Simulation summary

Calculations on SnSeTe (P3m1) (uniaxial [11̄00] strain of -2.25%) with PBE+D3(BJ) yield a lattice constant a of 4.049 Å, a lattice constant c of 5.638 Å, a density of 6.670 g/cm³, a mean distance to the nearest neighbour of 2.875 Å, a shortest distance from Te to its first shell of neighbours of 2.960 Å and a longest distance from Te to its first shell of neighbours of 3.286 Å.

With DFT (PBE), we obtain for HfSiC2 (R3m) (at 3 GPa) a lattice constant a of 3.296 Å, a lattice constant c of 16.75 Å, a density of 7.290 g/cm³, a mean distance to the nearest neighbour of 1.967 Å, a shortest distance from Si to its first shell of neighbours of 1.887 Å and a longest distance from Si to its first shell of neighbours of 1.988 Å.